DFT results

* WMoSeTe3, neutral W vacancy in a sheet, 36-atom cell, from the pure elements: rMS-RPBEl (remark: doubtful: it includes the strain energy of another functional's geometry) ΔE$_f$ 3.76 eV